DFT results

* MgYAuAg (F-43m): rSCAN electronic density of states near the Fermi level (within about 0.2 eV) 0.592 states/eV per atom, average vF 6.241 10⁵ m/s
* Al₃As₂Sb (Imm2), +1.5% (010) biaxial strain: M08-HX computed min. direct gap 3.847 eV
* InGaBP₃ (P3m1): MACE-MPA-0 (machine-learned potential) formation energy from the elements -0.01 eV atom⁻¹
* ordered Cd₀.₅Hg₀.₅S (P4̄m2), pressure: 4 GPa: HSE06 (remark: without LO-TO splitting) highest Γ-point phonon frequency 306 1/cm
* WRuCoPd (Pmmm): r²SCAN (remark: without LO-TO splitting) highest Γ-point phonon frequency 245 1/cm
* Cu₂In (C2/c), +2.4% (010) biaxial strain: HSE12s computed band gap Eg 0.00 eV
* Hf2Sn (I4/mcm): r²SCAN+rVV10+SOC volume per atom 21.8 A^3/atom
* HfCuZn₆ (P4/mmm): SevenNet-0 (machine-learned potential) (remark: doubtful: it relaxed to a cell whose proportions differ from the given one's by over 8%) lowest zone-center optical phonon frequency (negative if imaginary) 66.16 1/cm
* TiNi2Si2 (I4/mmm), at 10 GPa: r²SCAN-L electronic density of states near the Fermi level (within about 0.2 eV) 0.731 states/eV per atom
* Y2GeS (R-3m): HSE06 volume per atom 23.5 A^3/atom
* VGa (P2₁/m): SevenNet-0 (machine-learned potential) (remark: doubtful) volume per atom 14.0 A^3/atom
* BaFCl (P4/nmm), at the lattice parameters of EuFCl: GGA-PBEsol (remark: without LO-TO splitting) highest Γ-point phonon frequency 355 1/cm
* W3Mo5 (Im-3m): PET-OMAD-S (machine-learned potential) aggregate compressional wave velocity VP 5.457 km/s, shear sound speed (polycrystalline) 2.738 km/s, Debye temperature from elastic constants 366.9 K
* SrAg₂S₂ (P3̄m1): vdW-DF3-opt1 (remark: without LO-TO splitting) highest Γ-point phonon frequency 259 1/cm
* V₃B₄ (Immm): HSE06 computed band gap Eg 0.00 eV
* AgInSn₂ (P4/mmm): PET-OMat-S (machine-learned potential) (remark: without LO-TO splitting) highest Γ-point phonon frequency 111 1/cm
* Hf₃NbC₂Si₂ (P3m1): GGA-PBEsol (remark: without LO-TO splitting) highest Γ-point phonon frequency 605 1/cm
* ZrVN (P3m1): MACE-MPA-0 (machine-learned potential) volume per atom 13.3 A^3/atom
* ordered Mg₀.₅Zn₀.₅S (I4̄2d): GGA-PBEsol formation energy from the elements -1.10 eV atom⁻¹
* K₃WS₄ (I4̄3m): HSE06 volume per atom 29.2 A^3/atom
* cobalt orthovanadate (P1̄): r²SCAN magnetization M 0.69 μB/atom
* LiLu₂RuO₆ (P2₁/c), ε = -2.4% along [010], all other strain components zero: GGA-PBEsol magnetization M 0.30 μB/atom
* cinnabar-type mercury(II) oxide, +3% (112̄0) biaxial strain: r²SCAN+D3(BJ) lowest zone-center optical phonon frequency (negative if imaginary) 35.10 1/cm
* InGa₅ScP₇ (R3m): SG4 hole conductivity effective mass (directional harmonic mean) 0.379 mₑ
* Na₂CaHfTe₄ (P2/m), -2.4% (001) biaxial strain: GGA-PBEsol volume per atom 28.8 A^3/atom
* ordered BeSn₀.₅Si₀.₅As₂ (I4̄), -1.6% (110) biaxial strain: HISS computed band gap Eg 1.55 eV
* AgAl4 (I4/mmm): PET-OMat-S (machine-learned potential) volume per atom 16.7 A^3/atom
* MgY3N (Pm-3m), -1.5% biaxial strain in the (001) plane: optB86b-vdW energy relative to the unstrained structure 5.246 meV atom⁻¹, mean in-plane stress (negative in compression) -2.495 GPa
* Ti₄CuAgAl₆ (C2/m): HSE06 volume per atom 15.6 A^3/atom
* silver aluminium sulfide (P4₂/m): GGA-PBEsol (remark: without LO-TO splitting) highest Γ-point phonon frequency 505 1/cm
* Hf2In2N (R-3m), on the lattice of Ti2In2N: HSE06 computed band gap Eg 0.00 eV
* Rb3K3OSe2 (Fmm2), on the lattice of Rb3K3OTe2: DD-RSH-CAM computed band gap Eg 2.76 eV